DFT results

1. silicon(IV) sulfide (SiS₂) (No. 194): LDA density of states within about 0.2 eV of the Fermi energy 0.170 states/eV per atom, relative energy vs. the I4̄2d polymorph 457.7 meV/atom
2. AsSbSeTe₂ (No. 44): PBE+D3 density of states within about 0.2 eV of the Fermi energy 0.548 states/eV per atom
3. Bi₂Sn₆AuNi (No. 5): AM05 density of states within about 0.2 eV of the Fermi energy 0.467 states/eV per atom
4. thorium monosilicide (ThSi) (No. 194), started as wurtzite: GGA-PBEsol density of states within about 0.2 eV of the Fermi energy 0.417 states/eV per atom, ⟨vF⟩ 2.689 10⁵ m/s, relative energy vs. the Pnma polymorph 625.0 meV/atom
5. Sn₂Cu₃Au₃ (No. 187), -1% biaxial strain in the (0001) plane: GGA-PBE density of states within about 0.2 eV of the Fermi energy 0.283 states/eV per atom, ⟨σ∥⟩ (tension positive) -0.505 GPa
6. Hg3Al (I4/mmm): GGA-PBE density of states within about 0.2 eV of the Fermi energy 0.348 states/eV per atom, ⟨vF⟩ 11.70 10⁵ m/s
7. rammelsbergite (nickel diarsenide) (No. 58): GGA-PBEsol density of states within about 0.2 eV of the Fermi energy 0.406 states/eV per atom
8. VNb₂HfC₄ (No. 160), -0.5% biaxial strain in the (0001) plane: GGA-PBE density of states within about 0.2 eV of the Fermi energy 0.407 states/eV per atom, strain energy Es 0.985 meV/atom, ⟨σ∥⟩ (tension positive) -2.880 GPa
9. InNa (No. 12): GGA-PBE density of states within about 0.2 eV of the Fermi energy 0.452 states/eV per atom
10. NaLaRu2O6 (P4/mmm): GGA-PBEsol density of states within about 0.2 eV of the Fermi energy 0.679 states/eV per atom, electron spin polarization in an energy window around EF 7.51 %, highest spin magnetic moment among all atomic sites 0.217 Bohr magnetons
11. Ni3ZnN (Pm-3m), on the lattice of Ni3ZnC: WC density of states within about 0.2 eV of the Fermi energy 0.678 states/eV per atom, highest spin magnetic moment among all atomic sites 0.000 Bohr magnetons
12. β-tin Si (I41/amd): GGA-PBE density of states within about 0.2 eV of the Fermi energy 0.360 states/eV per atom, ⟨vF⟩ 12.46 10⁵ m/s
13. Ge₂Al₂S₅ (No. 164): rVV10 density of states within about 0.2 eV of the Fermi energy 0.018 states/eV per atom
14. PbSiGe2 (P3m1), -1.5% uniaxial strain along [0001]: r²SCAN+rVV10 density of states within about 0.2 eV of the Fermi energy 0.093 states/eV per atom
15. AlW (Cmm2): GGA-PBE density of states within about 0.2 eV of the Fermi energy 0.498 states/eV per atom
16. RuCr₂AuO₄ (No. 12): r²SCAN (remark: not the ground state) density of states within about 0.2 eV of the Fermi energy 0.301 states/eV per atom, electron spin polarization in an energy window around EF -25.56 %, highest spin magnetic moment among all atomic sites 2.900 Bohr magnetons
17. ReSSe (No. 160): LDA density of states within about 0.2 eV of the Fermi energy 0.682 states/eV per atom, ⟨vF⟩ 3.564 10⁵ m/s
18. Nb₂CGe (No. 166), on the lattice of Nb2CSi: LAK density of states within about 0.2 eV of the Fermi energy 0.516 states/eV per atom, ⟨vF⟩ 5.094 10⁵ m/s
19. Mg₃W₂ (No. 69), on the lattice of W2Al3: WC density of states within about 0.2 eV of the Fermi energy 0.436 states/eV per atom
20. ordered W₀.₆Mo₀.₄ (No. 12): TPSS density of states within about 0.2 eV of the Fermi energy 0.486 states/eV per atom
21. Cu₂CaSi₂ (No. 139): GGA-PBEsol density of states within about 0.2 eV of the Fermi energy 0.302 states/eV per atom, intraband plasma frequency ωp (isotropic average) 5.920 eV, in-plane Drude plasma frequency 5.527 eV, intraband plasma energy for polarisation parallel to the c axis 6.636 eV, direction-averaged ρλ 11.96 10⁻¹⁶ Ω m², ρλ figure of merit for basal-plane transport 13.69 10⁻¹⁶ Ω m²
22. ordered TaAs₀.₅P₀.₅ (No. 44), -3% biaxial strain in the (001) plane: PBE+SOC density of states within about 0.2 eV of the Fermi energy 0.117 states/eV per atom
23. β′-AgMg: r²SCAN+rVV10 density of states within about 0.2 eV of the Fermi energy 0.266 states/eV per atom, ⟨vF⟩ 13.29 10⁵ m/s
24. AlGa₂Sb₃ (No. 12), -2% biaxial strain in the (001) plane: r²SCAN+D4 density of states within about 0.2 eV of the Fermi energy 0.344 states/eV per atom